DFT results

crystal & case & functional & remark & result \\
\hline
an O vacancy near the interface of amorphous SiO2 on amorphous InGaZnO4 (model 2) & 3.2 Å into the amorphous InGaZnO4 from interface 1 & DFT-HSE06 & one site in one model; a metastable level; the glass itself may hold the carrier; a nearby site is lower; a lower state of another sort isn't counted; a lower structure may be missing; this method missed its lab check & (+2/+1) charge transition level above the VBM of amorphous InGaZnO₄ 2.47 eV \\
N replacing O, plus added F, near the interface of an amorphous Al₂O₃ layer on amorphous InGaZnO₄ & in the amorphous InGaZnO₄, 6.5 Å away from interface 1 & TASK & one site in one model; includes a wider rearrangement of the stack; an unsure charge correction; its depth differs with its charge; the same calculation in HSE06 missed its lab check & (+4/0) charge transition level above the VBM of amorphous InGaZnO₄ 1.44 eV; (+4/-2) charge transition level above the VBM of amorphous InGaZnO₄ 1.40 eV \\
an O vacancy near the interface of amorphous HfO2 on amorphous InGaZnO4 & 6.5 Å into the amorphous InGaZnO4 from interface 2, at a site bonded to 1 Ga + 1 In + 1 Zn & DFT-HSE06 & one site in one model; the glass itself may hold the carrier; a nearby site is lower; a lower state of another sort isn't counted; a lower structure may be missing; this method missed its lab check & (+2/0) charge transition level above the VBM of amorphous InGaZnO₄ 2.15 eV; separation between the amorphous InGaZnO₄ conduction-band edge and the +2/0 trap level, EC − Et 0.47 eV; (+2/0) charge transition level above the VBM of amorphous HfO₂ 1.59 eV; separation between the amorphous HfO₂ conduction-band edge and the +2/0 trap level, EC − Et 3.96 eV \\